{"compound": "LaGaBr₄Cl₂", "space_group": "#3", "system": "ion: Sb3+", "method": "r2SCAN with spin-orbit coupling, ΔSCF scaled to measurement", "position of the A absorption band of Sb³⁺ [eV]": 3.16}